DFT results

amorphous Si<sub>3</sub>N<sub>4</sub> (NH<sub>2</sub>: 4.3 nm⁻², NH: 4.3 nm⁻²), surface Si atom (bonded to 4 N; 3.6 Å below the adsorbate-free surface's top heavy atom) beside intact adsorbed RuO4, adsorbate coverage of 0.86 per nm²; r2SCAN+rVV10 (remark: one small patch, and a learned potential made the glass; the surface is metastable, as it has a lower form; a bond of the surface opens); shortest bond length Si-N: 1.73 Å; longest bond length Si-N: 1.76 Å